When interstitial N at the Al-terminated θ-CuAl₂(001)/Ta-terminated WC-type TaN(0001) coincidence interface (1.08 nm² of interface per solute atom, surface cell ratio 3:15, relative rotation 15°, residual TaN strain 0.1% / -3.7%) is calculated with r2SCAN (remark: not checked against measurements; an idealized interface, with no sites tried inside the TaN; the host has moments that may be an artifact; the conductor would break within itself first; the fracture surfaces are metastable), the free-surface segregation energy from an interstitial site in bulk CuAl₂ (negative if bound), solute on the CuAl₂ fracture surface is -0.44 eV.